compound; space group; case; method; remark; result
the hcp Ru(0001) / fcc Ir(111) junction; -; listed from the bottom up, strained by up to 0.3%, each crystal's close-packed rows turned from the last one's by 22°; PBEsol + SOC + Landauer transport; "the same calculation in r2SCAN missed its lab check; an idealized interface"; "AR 0.687 fΩ m²; average electron reflection coefficient, incident from the bottom Ru 51.8 %; mean electron reflectance for downward incidence from the upper Ir 56.7 %; area-normalized Landauer conductance 0.7897 ×10¹⁵ S/m²"
wurtzite AlN with 41.7% Sc on the cation sublattice; -; stress-free, single Al28Sc20N48 special quasirandom structure, collective polarization reversal through the hexagonal-BN-like intermediate; LDA; "not checked against measurements; probably an upper bound"; barrier height for polarization switching 13.5 meV per formula unit
Σ43 (335)[1-10] symmetric tilt grain boundary in rock-salt TiC; -; -; r2SCAN; -; "nearest-neighbour C–C spacing (minimum) 1.42 angstrom; nearest-neighbor C-Ti distance (shortest) 2.01 angstrom; nearest-neighbour Ti–Ti spacing (minimum) 2.75 angstrom"
MgO; Fm-3m; vacancy of O next to a vacancy of O, in its lowest form at each charge; HSE06; not checked against measurements; "V_rel (q = 0) 4.1 Å³; biaxial strain coefficient of the defect formation energy ((001) plane, tensile positive), lowest value over all orientations, charge state 0 -60 meV/%; largest (most positive or least negative) strain derivative of the formation energy among defect orientations, (001) biaxial tension, q = 0 -55 meV/%; lowest slope of formation energy vs. tensile strain among defect orientations, uniaxial stress along [110], charge 0 -29 meV/%; maximum ∂E_form/∂ε over orientations, uniaxial tension along [110] with lateral relaxation, charge state 0 -26 meV/%"
baddeleyite-type HfO2; -; H–H defect pair (H_i–H_i), charge +1, spin 1/2, about C1 symmetry, nucleus: O with 4 Hf at 2.12 to 2.28 Å, 2.13 Å from the atom with the most spin; HSE06; this charge is never the stable one; "¹⁷O hyperfine coupling (A_xx + A_yy + A_zz)/3 -1.85 MHz; ¹⁷O anisotropic HFCC A_aniso (A∥ = A_iso + 2A_aniso) -6.92 MHz; oxygen-17 quadrupole coupling constant (QCC) -0.40 MHz; EFG asymmetry parameter η 0.88; Voronoi atomic spin population ρ 0.085 electrons; spin-up minus spin-down p occupation in the atom's PAW sphere 0.019 electrons"
am-InGaZnO4; -; "O atom (bonded to 2 In and 1 Zn; 2.89 Å from the defect) at an O vacancy holding one H (charge -1; as H on metal; the missing O was bonded to 3 In and 1 Ga; nearest metals In at 1.6 Å, In at 1.8 Å, In at 2.2 Å, Zn at 3.5 Å and Ga at 3.6 Å)"; r2SCAN; "not checked against measurements; a learned potential made the glass; metals trap two of the electrons, and in HSE06 such forms are almost never as stable as charge +1; without the cell's charged background, about 0.2 eV higher per unit of positive charge; with the core hole its sign may differ"; "initial-state O 1s core-level binding energy shift relative to the O average in the defect-free film -0.50 eV; defect-induced initial-state shift in the O 1s binding energy of the same atom -0.18 eV"
reaction Ti(NH3)⁺(g) → Ti⁺(g) + NH3(g); -; -; ωB97M-V//ωB97X-D3(BJ); "not checked against measurements; unsure, as CCSD(T) disagrees"; ΔE_diss(0 K) 1.95 eV
CNH2(ads) on Si-terminated WSi2(112), tetragonal phase; -; -; optB88-vdW//rev-vdW-DF2; the same calculation in rev-vdW-DF2 missed its lab check; reaction energy to form it from the gases CH4, NH3 and H2 1.56 eV
polar dissociation of an isolated B(SiH3)3 molecule to B(SiH3)2⁺ and SiH3⁻ by electron impact; -; -; ωB97M-V//ωB97X-D3(BJ); not checked against measurements; minimum energy thermochemically required for the reaction at 0 K 9.25 eV
clean cobalt (0001) surface; -; ordered monolayer of the phosphonic acid C12H27O3P (R-PO(OH)2 → RPO3H* + ½ H2, R = dodecyl), coverage 3.17 molecules nm⁻², 1 per surface cell; rev-vdW-DF2; "this kind of calculation missed its lab check; such changes were mostly too negative"; coating-induced work function change -1.09 eV
bare Ru(0001) surface; -; N atom (bonded to 2 C and Zr) of intact adsorbed Zr(NMe2)4, surface coverage 0.99 nm⁻²; PBEsol ΔSCF on r2SCAN+rVV10 geometries; "not checked against measurements; the hole is probably overscreened in this small cell; a charge-transfer final state, so the main line may lie higher"; N 1s XPS chemical shift vs. N bonded to 2 C and Zr in gas-phase Zr[N(CH3)2]4 (adsorbate-free surface work function added) 0.17 eV
rock salt AlN with Ca on 12.5% of the cation sites and Ti on 12.5% of the cation sites; -; stress-free, one quasi-random Al36Ca6Ti6N48 cell; LDA; the same calculation in r2SCAN+rVV10 missed its lab check; relative energy with respect to the wurtzite phase 136.5 meV per formula unit
aqueous acid–base equilibrium [In(C6H5O7)(H2O)4] ⇌ [In(C6H5O7)(OH)(H2O)2]⁻ + H⁺ + H2O; -; ligand, in any protonation state: citrate; PBE0-D3(BJ)/SMD//B3LYP-D4 with 12 explicit outer waters; "the same calculation in ωB97M-V/SMD missed its lab check; the method's mean absolute error on like measurements is 2.2 log units"; acidity constant pK_a at 25 °C 1.0
gas-phase reaction SiH2(NEt2)2 → SiH(NEt2) + HNEt2; -; -; r2SCAN-D4//PBE0-D3(BJ); not checked against measurements; molar enthalpy of reaction, Δ_rH_m, at 298 K 212.5 kJ/mol
α-quartz SiO2; P3221; B on Si's site next to N on O's site, charge 0, spin 1, about C1 symmetry, nucleus: O with 1 B at 1.43 Å and 1 Si at 1.61 Å, 2.34 Å from the atom with the most spin; HSE06; "the ground state is unsure; HSE06, which gave the structure, may spread the hole too far"; "¹⁷O hyperfine coupling (A_xx + A_yy + A_zz)/3 -14.8 MHz; ¹⁷O anisotropic HFCC A_aniso (A∥ = A_iso + 2A_aniso) -8.72 MHz; oxygen-17 quadrupole coupling constant (QCC) -5.90 MHz; EFG asymmetry parameter η 0.23; Voronoi atomic spin population ρ 0.103 electrons; s-orbital spin population in the atom's PAW sphere 0.004 electrons"
bare Si(100) in the p(2×2) buckled-dimer reconstruction; -; "C atom (bonded to 3 H and C; one of 2 alike) of intact adsorbed iPrOH, surface coverage 0.85 nm⁻²"; r2SCAN ΔSCF on r2SCAN+rVV10 geometries; -; E_B(C 1s) (adsorbate-free surface E_vac = 0, calibrated to one experimental line) 290.54 eV
BuSH adsorbed on amorphous Si3N4 with 4.3 NH2 and 4.3 NH per nm²; -; molecular adsorption, coverage 0.86 nm⁻²; r2SCAN+rVV10; "one small patch, and a learned potential made the glass; the surface is metastable, as it has a lower form"; "adsorbate net charge from Bader analysis -0.04 e; adsorption-induced vacuum level shift 0.24 eV"
the reaction SiHCl3* → SiHCl2* + Cl* on Ni(111); -; -; optB88-vdW//rev-vdW-DF2; not checked against measurements; ΔE of reaction with adsorbates at infinite separation -1.29 eV
the gas-phase dissociative ionization e⁻ + MnCp(NH2) → MnCp⁺ + NH2 + 2 e⁻; -; -; ωB97M-V//ωB97X-D3(BJ); not checked against measurements; minimum energy thermochemically required for the reaction at 0 K 10.00 eV
isolated system of one neutral manganese atom and one neutral molybdenum atom; -; lowest electronic state found, unrestricted calculation; scalar-relativistic r2SCAN; -; "N↑ − N↓ at 0.25 Å separation 1; N↑ − N↓ at 0.3 Å separation 1; N↑ − N↓ at 0.35 Å separation 1; N↑ − N↓ at 0.4 Å separation 1; N↑ − N↓ at 0.45 Å separation 1; N↑ − N↓ at 0.5 Å separation 1"
TiCp(NMe2)3 adsorbed on bare Cu(111); -; molecular adsorption, coverage 0.67 nm⁻²; rev-vdW-DF2; the same calculation in r2SCAN+rVV10 missed its lab check; adsorption energy E_ads (negative = exothermic) -0.90 eV
bare, unpassivated (100) TiN; -; O atom (bonded to C, and to Ti of the surface) of intact adsorbed EtCOOH, surface coverage 0.86 nm⁻²; RPBE ΔSCF on r2SCAN+rVV10 geometries; "not checked against measurements; at best metastable, as a reacted form is lower"; core-level O 1s binding-energy shift (relative to O bonded to C in gaseous EtCOOH, after adding the adsorbate-free surface's work function) -2.78 eV
the reaction Al(C2H5)3F* → Al(C2H5)3* + F* on Al-terminated RuAl(100); -; -; rev-vdW-DF2; "this method missed its lab check; only an estimate, as no saddle converged"; activation energy from the adsorbed reactant 0.46 eV
amorphous In-Ga-O with In:Ga = 1:1; -; "O atom (bonded to 2 In and 2 Ga; 2.58 Å from the defect) at an O vacancy holding one H (charge +1; as H on metal; the missing O was bonded to 1 In and 3 Ga; nearest metals Ga at 1.8 Å, In at 2.0 Å, Ga at 2.5 Å, Ga at 2.7 Å and Ga at 3.0 Å)"; LAK on r2SCAN geometries; "such values missed their lab check; a learned potential made the glass"; oxygen-17 quadrupolar coupling C_Q -2.82 MHz
lithium- and titanium-codoped wurtzite GaN, with 12.5% and 25% of cation sites occupied, respectively; -; stress-free, Ga30Ti12Li6N48 SQS supercell, one configuration, monodomain; r2SCAN+rVV10; -; C33 (clamped-ion) 384 GPa
non-crystalline In–Ga–Zn oxide with [In]:[Ga]:[Zn] = 10:1:1; -; "O atom (bonded to 3 In and 1 Zn; 2.22 Å from the defect) at an O vacancy (charge +2; the missing O was bonded to 3 In; nearest metals In at 2.3 Å, In at 2.5 Å, In at 3.0 Å, In at 3.2 Å and In at 3.5 Å)"; r2SCAN; "such values missed their lab check; a learned potential made the glass"; "oxygen-17 quadrupolar coupling C_Q 2.75 MHz; EFG asymmetry parameter η 0.81"
tungsten substituted for one silicon atom 2.6 Å beneath the silicon-terminated (011) surface of RhSi with the MnP-type structure; -; axis convention b < a < c; BEEF-vdW on rescaled rev-vdW-DF2 geometries; "the same calculation in rev-vdW-DF2 missed its lab check on pure metals; a whole plane shifted sideways, so it may depend on the slab's size"; E_f(W_Si) with respect to solid W and Si 2.86 eV
wurtzite AlN; P63mc; interstitial Mn, charge +1, no free-carrier scattering, 1e20 defects/cm³; HSE06 (partly with r2SCAN force constants) + T-matrix and Boltzmann transport; "the same calculation in r2SCAN missed its lab check on dopants that give free carriers; the defect's scattering is probably a little low"; "κ_lat perpendicular to c at 300 K 185 W/m·K; lattice thermal conductivity along the c axis at 300 K 173 W/m·K"
pristine W(110); -; "reaction Hf(MeCp)2Me(OMe) → Hf(MeCp)2(OMe)* + Me* (Hf(MeCp)2Me(OMe) = methoxo(methyl)bis(methylcyclopentadienyl)hafnium) at a full inhibitor layer of trimethoxy(propyl)silane (bound by Si(nPr)(OMe)3 → SiC5H13O2* + CH2O* + ½ H2; 2.0 per nm²), lateral cell area: 1.48 nm²"; r2SCAN+rVV10; "an unconfirmed saddle; the inhibitors move aside, over an unknown barrier"; "Bader charge of the reacting W atom at the transition state -0.02 e; Bader charge of the reacting Hf atom at the transition state 2.21 e; Bader charge of the reacting C atom at the transition state -0.40 e"
the gas-phase dissociative electron attachment e⁻ + BMe2Et → BMeEt⁻ + CH3; -; -; CCSD(T)//ωB97X-D3(BJ); not checked against measurements; minimum energy thermochemically required for the reaction at 0 K 4.13 eV
gaseous Ru(EtCp)Et(CO)2⁺; -; doublet, cation of: dicarbonyl(ethyl)(ethylcyclopentadienyl)ruthenium; ωB97X-D3(BJ); -; ZPVE 6.120 eV
Ge(100)-(2×1), with one H on each dimer atom; -; band of the bend of GeH bonded to three Ge (6 modes per cell) at the reacting site before the step Ge-H* + MoO2Cl2 → Ge-MoO2Cl* + HCl, 1.3 nm² cell; r2SCAN+rVV10; -; "lowest harmonic frequency in the band 549 cm^-1; harmonic wavenumber of the highest mode in the band 559 cm^-1"